Task: estimate the PBEsol result for a neutral missing Mg atom (VMg) in AgMgP (F-43m, No. 216) (24-atom cell, μ_i = μ_i(pure element)) (remark: doubtful).
Answer: defect formation energy 1.90 eV

Q: What does PBEsol give for a neutral Sb self-interstitial (Sb_i) in ordered Ga0.4Al0.6Sb (I-4m2, No. 119) (30-atom cell, μ_i = μ_i(pure element))?
A: The defect formation energy is 3.01 eV.

Q: What does PBEsol give for a neutral missing As atom (VAs) (site 8 of 8) in ordered In0.625Al0.375As (Pm, No. 6) (32-atom cell, μ_i = μ_i(pure element))?
A: The defect formation energy is 2.74 eV.

Task: estimate the r2SCAN result for a neutral Ga vacancy in CaGa2O4 (Fd-3m) (28-atom cell, from the pure elements).
Answer: defect formation energy 9.30 eV

Q: What does r2SCAN give for a neutral Sr self-interstitial (Sr_i) in Ga6Sr (P4/mmm, No. 123) (28-atom supercell, Sr-rich conditions) (remark: doubtful)?
A: The defect formation energy is 3.34 eV.

Task: estimate the r2SCAN result for a neutral Hf vacancy in Hf4NiAl (P4/mcc) (24-atom cell, from the pure elements).
Answer: defect formation energy 2.72 eV

Task: estimate the HSE06 result for a neutral missing Zr atom (VZr) (site 3 of 4) in Zr4Sr4O11 (P1, No. 1) (38-atom cell, μ_i = μ_i(pure element)).
Answer: defect formation energy 1.68 eV

Q: What does PET-OMat-S (machine-learned potential) give for a neutral missing Pb atom (VPb) (site 2 of 3) in SnPb3Se3Te (P4mm, No. 99) (32-atom cell, μ_i = μ_i(pure element)) (remark: doubtful: it includes the strain energy of another functional's geometry)?
A: The defect formation energy is 1.07 eV.

Task: estimate the HSE06 result for a neutral missing N atom (VN) (site 2 of 5) in AlGa7N5P3 (Pm, No. 6) (32-atom cell, μ_i = μ_i(pure element)) (remark: doubtful: it includes the strain energy of another functional's geometry).
Answer: defect formation energy 1.83 eV

Task: estimate the LDA result for a neutral missing Bi atom (VBi) (site 3 of 3) in Bi2Sc3Se (C2/m, No. 12) (36-atom cell, μ_i = μ_i(pure element)) (remark: doubtful: it includes the strain energy of another functional's geometry).
Answer: defect formation energy 3.10 eV

Q: What does HSE06 give for a neutral Sb antisite on the As site (SbAs) in ordered InAs0.25Sb0.75 (P-1, No. 2) (32-atom cell, μ_i = μ_i(pure element)) (remark: doubtful: it includes the strain energy of another functional's geometry)?
A: The defect formation energy is 0.24 eV.

Task: estimate the r2SCAN+D3(BJ) result for a neutral Al vacancy (next to 4 P) in In3Al3P5Sb (Cm) (36-atom cell, from the pure elements) (remark: doubtful).
Answer: defect formation energy 5.00 eV

Q: What does PET-OMat-S (machine-learned potential) give for a neutral missing Au atom (VAu) (11-fold site) in AlAu5Mg (P4/mmm, No. 123) (28-atom cell, μ_i = μ_i(pure element))?
A: The defect formation energy is 0.89 eV.

Q: What does PBEsol give for a neutral In vacancy (site 3 of 3) in Ca2RhIn8 (P4/mmm) (33-atom cell, from the pure elements) (remark: doubtful)?
A: The defect formation energy is 1.24 eV.

Q: What does PET-OMat-S (machine-learned potential) give for a neutral missing Hg atom (VHg) (next to 4 Te) in Zn2HgSeTe2 (P3m1, No. 156) (36-atom cell, μ_i = μ_i(pure element))?
A: The defect formation energy is 0.83 eV.

Q: What does PET-OMAD-S (machine-learned potential) give for a neutral missing Ta atom (VTa) (site 5 of 7) in Mo3Ta13 (Amm2, No. 38) (32-atom supercell, Ta-rich conditions)?
A: The defect formation energy is 3.54 eV.

Task: estimate the HSE06 result for a neutral C vacancy in Ti6C2NO3 (C2/m) (36-atom cell, from the pure elements) (remark: doubtful: it includes the strain energy of another functional's geometry).
Answer: defect formation energy 2.83 eV

Q: What does PBEsol give for a neutral missing Ba atom (VBa) (18-fold site) in Ga5Ba3 (P63/mmc, No. 194) (32-atom supercell, Ga-rich conditions)?
A: The defect formation energy is 0.25 eV.

Q: What does r2SCAN give for a neutral Li antisite on the Na site (LiNa) in Ta2LiNaS4 (P-3m1, No. 164) (72-atom cell, μ_i = μ_i(pure element))?
A: The defect formation energy is -0.09 eV.

Task: estimate the HSE06 result for a neutral missing Ir atom (VIr) in IrFeCaP2 (I-4m2, No. 119) (25-atom cell, μ_i = μ_i(pure element)) (remark: doubtful: it includes the strain energy of another functional's geometry).
Answer: defect formation energy 1.77 eV

Task: estimate the PET-OMAD-S (machine-learned potential) result for a neutral missing S atom (VS) in ordered CdS0.4Se0.6 (I-4m2, No. 119) (30-atom cell, μ_i = μ_i(pure element)).
Answer: defect formation energy 2.70 eV

Task: estimate the PET-OMat-S+D3(BJ) (machine-learned potential) result for a neutral missing Se atom (VSe) (7-fold site) in Sn2SrCs2Se4 (C2/m, No. 12) (27-atom cell, μ_i = μ_i(pure element)).
Answer: defect formation energy 2.61 eV

Task: estimate the r2SCAN result for a neutral Ni-on-Co antisite in CoNi6Sb (P4/mmm) (32-atom cell, from the pure elements).
Answer: defect formation energy 0.02 eV

Task: estimate the SG4 result for a neutral Ta vacancy (site 3 of 4) in Ta15Ru (Pm-3m) (32-atom cell, Ru-rich) (remark: doubtful: it includes the strain energy of another functional's geometry).
Answer: defect formation energy 3.51 eV